Computed values

Within r²SCAN, the (11-20) surface of NiAs-type CrTe [P63/mmc] (6.1 Å film) is found to have a net spin moment of 2.0 Bohr magnetons per atom.

Within MACE-MPA-0 (machine-learned potential), LuInScAlO6 [R3, #146] is found to have an E_form of -3.0 eV/atom.

LiCo3Fe3SiGe3 [R3m, #160] was studied in PET-OMat-S (machine-learned potential), where its incompressibility equals 148 GPa.

Within SevenNet-l3i5 (machine-learned potential), a neutral Al vacancy in CoAl [R-3m] (32-atom cell, Al-rich) is found to have a formation energy E_f of 2.4 eV.

Within PW91, Ti2CrN3 (0 1 0) [Immm, #71] (4.2 Å slab) is found to have an average DOS within approximately ±0.2 eV of the Fermi level of 0.421 states/eV per atom, a spin polarization near the Fermi level of 2.78 % and a highest spin moment of any atom of 2.581 μB.

Within r²SCAN, a Sc_Zr center in HfZrTiN3 [P3m1, #156] (x_Sc = 25%) is found to have a unit-cell parameter a of 3.157 Å, a lattice parameter c of 7.661 Å, a doped-site bond distance d_avg, averaged over the 6 nearest neighbours of 2.252 Å and a change in average atomic volume of -0.598 %.

ordered Sc0.6Al0.2In0.2N [Cm, #8] was studied in r²SCAN, where its calculated band gap equals 1.6 eV.

ordered PdAs1.5P0.5 [P1, #1] was studied in PBEsol, where its E_form equals -0.3 eV/atom.